First-principles data

formula & symmetry & system & functional & ionization energy [eV] \\
\hline
CuInSSe & Cc, no. 9 & (010) facet, 8.1 Å film & PBE & 5.05 \\